Formula; Symmetry; Method; Result
BaBiSb; P21/m; r²SCAN+rVV10; "plasma frequency 1.15 eV; rms band velocity at the Fermi level 3.97 ×10⁵ m/s; ρ_0 × λ 156 ×10⁻¹⁶ Ω m²; lowest free-carrier plasma energy 0.84 eV; plasma frequency along the direction where it is highest 1.42 eV; ρ_0λ along the best axis 117 ×10⁻¹⁶ Ω m²"
Rb2LaPaSe4; P2/m; r²SCAN+rVV10; "partial DOS of La 5d states at E_F per eV and La atom 0.34; partial DOS of La 4f states at E_F per eV and La atom 0.053; partial DOS of Pa 6d states at E_F per eV and Pa atom 0.75; partial DOS of Pa 5f states at E_F per eV and Pa atom 1.61; partial DOS of Se 4p states at E_F per eV and Se atom 0.037"
BaAl3; P63/mmc, No. 194; r2SCAN meta-GGA; "plasma frequency 3.94 eV; rms band velocity at the Fermi level 4.48 ×10⁵ m/s; ρ_0 × λ 16.1 ×10⁻¹⁶ Ω m²; lowest free-carrier plasma energy 2.37 eV; plasma frequency along the direction where it is highest 5.94 eV; ρ_0λ along the best axis 8.24 ×10⁻¹⁶ Ω m²"
Cr2RuSe4; P-1, No. 2; r2SCAN meta-GGA; enthalpy of formation -0.6 eV atom⁻¹
ordered BaSe0.5S0.5; R-3m, No. 166; r²SCAN+rVV10; "elastic stiffness C11 74.8 GPa; elastic stiffness C12 23.7 GPa; elastic stiffness C13 32.0 GPa; elastic stiffness C33 66.4 GPa; elastic stiffness C44 34.1 GPa; elastic stiffness C14 11.8 GPa"
K2GaF5; C2/m, No. 12; r2SCAN meta-GGA; "average net Bader charge per K atom 0.90 e; average net Bader charge per Ga atom 2.19 e; average net Bader charge per F atom -0.80 e"
Rh2O2F3; C2/c, No. 15; r2SCAN meta-GGA; "logarithmic volume derivative of the magnetic moment 0.10; B 137 GPa"
Ti2CoAl; I4/mmm; r2SCAN meta-GGA; "⟨V_Bader⟩(Ti) 13.3 Å³; ⟨V_Bader⟩(Co) 18.2 Å³; ⟨V_Bader⟩(Al) 13.4 Å³"
ScMgAuSn; Pmmm, No. 47; r2SCAN meta-GGA; density of states at the Fermi energy 0.38 per eV per atom
CrFe5Ir6; Immm, No. 71; r2SCAN meta-GGA; "logarithmic volume derivative of the magnetic moment 0.77; B 247 GPa"
Ba3Zn2Sn7; Cmmm, No. 65; r2SCAN meta-GGA; density of states at the Fermi energy 0.36 per eV per atom
ZrAgSn; P63mc, No. 186; r2SCAN meta-GGA; "unscreened Drude plasma energy 2.86 eV; smallest principal Drude plasma energy ħω_p 1.81 eV; lowest plasmon frequency 13.83 eV; solar absorptivity of the opaque material 48 %; daylight transmission at 10 nm thickness 25 %; spectral width of the hyperbolic regime 0.00 eV"